Task: estimate the DFT (r2SCAN) result for ZrIr4Sn6 intermetallic (No. 121).
Answer: closest Ir–Sn contact distance 2.59 Å and closest Zr–Ir contact distance 3.08 Å

Task: estimate the r2SCAN+rVV10 result for Ba6As3IBr2 (No. 12).
Answer: energy above the hull (EAH) 6 meV/atom, cohesive energy 4.09 eV/atom, crystal density 4.71 g/cm^3 and energy of formation including the spin-orbit interaction -1.838 eV/atom

Task: estimate the DFT (r2SCAN) result for LaSbO (No. 12).
Answer: imaginary part of the interband dielectric function at 3 eV 11 and imaginary part of the interband dielectric function at 5 eV 6.2

Task: estimate the DFT (r2SCAN) result for Zr4GaC2 (zirconium gallium carbide) (No. 63).
Answer: DOS(E_F) 0.47 per eV per atom

Task: estimate the DFT (r2SCAN) result for Pd2Ni2TiZrHfAs4 (No. 6).
Answer: closest Ni–As contact distance 2.35 Å, closest Pd–As contact distance 2.49 Å, closest Ti–As contact distance 2.56 Å, closest Zr–As contact distance 2.74 Å and closest Hf–As contact distance 2.75 Å

Task: estimate the DFT (r2SCAN) result for Zr2PdGa intermetallic (No. 38).
Answer: abs(C_Q) for Ga 27.5 MHz and Ga NQR frequency ν_NQR (highest line) 13.8 MHz

Task: estimate the DFT (r2SCAN) result for GdZn (Pm-3m).
Answer: dip position in the reflection spectrum 400 nm and reflectance at the dip 45 %

Q: What does hybrid DFT (HSE06) give for CeAc2CoO6 (cerium actinium cobalt oxide) (No. 14)?
A: The calculated energy gap is 3.28 eV.

Task: estimate the r2SCAN+rVV10 shifted to the HSE06 gap result for Bi5O7I (No. 12).
Answer: refractive index at 589 nm in a direction 51° from the a axis 2.44, RI at 589 nm (34° from the c axis) 2.46 and real part of the refractive index for E ∥ b at 589 nm 2.56

Task: estimate the r2SCAN+rVV10 result for Rb4Ce3VS8 (rubidium cerium vanadium sulfide) (No. 166).
Answer: volume 27.4 Å³/atom

Q: What does DFT (r2SCAN) give for BaCu3Si2 (barium copper silicide) (No. 12)?
A: The DOS(E_F) is 0.41 per eV per atom.

Q: What does DFT (r2SCAN) give for FeNi8B2 (iron nickel boride) (No. 12)?
A: The ρλ along the worst axis is 18.9 ×10⁻¹⁶ Ω m².

Task: estimate the DFT (r2SCAN) result for MgNa4Ge2Se6 (No. 5).
Answer: energy above the hull (EAH) 0.0 meV/atom, cohesive energy 3.28 eV/atom and crystal density 3.87 g/cm^3

Q: What does DFT (r2SCAN) give for Sc2AgAu2 intermetallic (No. 127)?
A: The formation energy from the elements is -0.67 eV/atom.

Task: estimate the DFT (r2SCAN) result for Pt2PdIn intermetallic (No. 119).
Answer: abs(C_Q) for In 17.5 MHz and In NQR frequency ν_NQR (highest line) 2.92 MHz

Task: estimate the DFT (r2SCAN) result for HfZrBiAs (hafnium zirconium bismuth arsenide) (No. 164).
Answer: interband ε_2 averaged over 800–2500 nm 34

Q: What does DFT (r2SCAN) give for Pt12AgSn3 intermetallic (No. 123)?
A: The Pt 5d partial density of states at the Fermi level per eV per Pt atom is 0.75, the Ag 4d partial density of states at the Fermi level per eV per Ag atom is 0.18, the Sn 5s partial density of states at the Fermi level per eV per Sn atom is 0.076 and the Sn 5p partial density of states at the Fermi level per eV per Sn atom is 0.11.

Task: estimate the DFT (r2SCAN) result for ScBeB4 (Pbam).
Answer: abs(C_Q) for Be 0.057 MHz and Be NQR frequency ν_NQR (highest line) 0.030 MHz

Task: estimate the r2SCAN+rVV10 result for Ca2PoI2 (No. 164).
Answer: V_zz(I) -3.05 ×10²¹ V/m², asymmetry parameter η of the I EFG tensor 0.00, abs(C_Q) for I 50.8 MHz and I NQR frequency ν_NQR (highest line) 15.2 MHz

Task: estimate the r2SCAN+rVV10 result for CoZnSb6 (cobalt zinc antimonide) (No. 12).
Answer: average Bader volume per Co atom 13.8 Å^3, average Bader volume per Zn atom 15.5 Å^3 and average Bader volume per Sb atom 28.7 Å^3

Task: estimate the r2SCAN+rVV10 shifted to the HSE06 gap result for C14H13IN2PdS (No. 2).
Answer: calculated absorption onset energy minus bandgap 0.03 eV, photon energy hν at the 10 per micron onset of direct absorption 2.58 eV, 589 nm absorption coefficient due to k-conserving transitions 0.00 per μm and ideal solar cell efficiency η (thickness L = 0.5 μm, direct absorption) 15.8 %

Task: estimate the DFT (r2SCAN) result for CaCo2Ga2B (calcium cobalt gallium boride) (No. 123).
Answer: ρλ along the worst axis 84.7 ×10⁻¹⁶ Ω m²

Q: What does DFT (r2SCAN) give for Ca3Cu6Zn2 intermetallic (No. 229)?
A: The imaginary part of the interband dielectric function at 3 eV is 7.6 and the imaginary part of the interband dielectric function at 5 eV is 3.7.

Task: estimate the DFT (r2SCAN) result for Mg4Ga3 intermetallic (No. 176).
Answer: V_zz(Ga) -2.82 ×10²¹ V/m², asymmetry parameter η of the Ga EFG tensor 0.75, abs(C_Q) for Ga 11.7 MHz and Ga NQR frequency ν_NQR (highest line) 6.36 MHz